ordered In0.5Al0.5As (Ima2), neutral antisite Al on the As sublattice (next to 1 Al and 3 In), simulation box of 32 atoms / r²SCAN+rVV10 (remark: doubtful: the moment doesn't fit the electron count, so bands are partly filled on this k-mesh) / net μ_spin per cell: 0.666 Bohr magnetons / maximum spin magnetic moment on a single atom: 0.069 Bohr magnetons
Pb3Se2Te (P2_1/m), (010)-oriented surface, 6.6 Å thick film / hybrid DFT (HSE06) (remark: doubtful) / theoretical Eg^dir: 1.208 eV
AgLiCl2 (R3m), (11-20)-oriented surface, 8.0 Å thick film / hybrid DFT (HSE06) / CBM depth below vacuum: 3.21 eV
Ga4Na (I4/mmm), (100)-oriented surface, 6.3 Å thick film / DFT (r2SCAN) / work function: 3.91 eV
ordered MoS0.5Se1.5 (C2/m), 2D sheet, layer count 1 / SevenNet-0+D3(BJ) (machine-learned potential) / cleaving energy: 0.50 J/m2
rock salt barium oxide (Fm-3m), (001)-oriented surface, 8.4 Å thick film / RPBE / CBM depth below vacuum: 1.17 eV; vs experimental value: BaO (Fm-3m): electron affinity 1 eV
VHfO4 (P2_1), (001)-oriented surface, 14.9 Å thick film / DFT-PBEsol / maximum spin magnetic moment on a single atom: 0.863 Bohr magnetons
Ca6Ge2SO (C2/m) / DFT-PBEsol / D_calc: 3.034 g/cm³ / mean NN distance: 2.523 angstrom / unit-cell edge length a: 11.96 angstrom / unit-cell parameter b: 6.883 angstrom / c lattice constant: 6.985 angstrom / β angle of the conventional unit cell: 124.3 degrees